DFT results

| Compound | Symmetry | System | Theory | Remark | Result |
|---|---|---|---|---|---|
| ZnB2C8N8 | P-3m1 | sheet, 1 layer | r²SCAN+D3(BJ) | - | cleavage energy 0.4 J/m2 |
| Pt<sub>2</sub>Pd<sub>3</sub>Zn<sub>2</sub> | - | (100)-oriented slab, thickness ≈ 13 Å, indices referred to the ordered cell | GGA-PBEsol | - | work function 4.9 eV |
| tetragonal Sc<sub>2</sub>NiAl<sub>8</sub> | P4/mmm | Lu on the Sc site, site fraction 1/8 | HSE | - | density of states within about 0.4 eV of the Fermi level 0.266 states/eV per atom |
| hexagonal InSn<sub>3</sub> | P-6m2 | (11-20) surface plane, t<sub>film</sub> = 9.9 Å | MS1 | - | work function 4.0 eV |
| hexagonal Pt<sub>2</sub>BiSb | P-6m2 | neutral Bi vacancy, supercell of 32 atoms | r²SCAN+SOC | - | density of states within about 0.4 eV of the Fermi level 0.494 states/eV per atom |
| Co5Pt2Pd | I4/mmm | - | PBEsol+DMFT | - | largest lasting moment of a d shell in the paramagnet 1.587 μB; largest instantaneous moment of a d shell 1.909 μB |
| trigonal SrLa<sub>2</sub> | P-3m1 | (10-10) surface plane, t<sub>film</sub> = 9.8 Å | HSE12s | doubtful: it includes the strain energy of another functional's geometry | surface energy 0.6 J/m2 |
| HgZnSe2 | I-42d | (110) surface, 8.3 Å film | r²SCAN | - | ionization energy 5.8 eV |